Calculated properties

## SrMg2Ag4 [I4/mmm]
PBEsol results
volume: 21 Å³ per atom

## VP2O6F2 [P-3, No. 147]
r2SCAN+D3(BJ) results
volume: 12 Å³ per atom

## Lu6TeO12 [R-3]
HSE06 results
volume: 13 Å³ per atom

## Si5C2Sn3 [Cm, No. 8], +2% uniaxial strain along [010]
r²SCAN results
volume: 19 Å³ per atom